Computed values

compound & symmetry & system & functional & remark & result \\
\hline
Hf$_2$ZrTiO$_8$ & No. 121 & +2% uniaxial strain along [110], other dimensions held & DFT (PBEsol) & doubtful & electron effective mass 2.49 m_0 \\
Pb$_2$CrGaO$_5$ & No. 46 & - & PBE+U & - & average volume per atom 14.2 Å^3/atom \\
HfZr & No. 187 & +1% biaxial strain in the (0001) plane & DFT (PBEsol) & - & out-of-plane strain normal to (0001) -0.739 % \\
Nb2CN & P-3m1 & +1% biaxial strain in the (0001) plane & DFT (PBEsol) & - & lattice constant a 3.043 Å; lattice parameter c 5.396 Å; theoretical density 8.128 g/cm³; nearest-neighbor distance averaged over all atoms 2.208 Å; smallest first-neighbour distance of nitrogen 2.230 Å; longest N bond length in the first coordination shell 2.230 Å \\